| Crystal | Symmetry | System | Method | Calculated E_g [eV] |
|---|---|---|---|---|
| SnNaF2Br (001) | P21/m | 7.7 Å film | HSE06 hybrid DFT | 4.42 |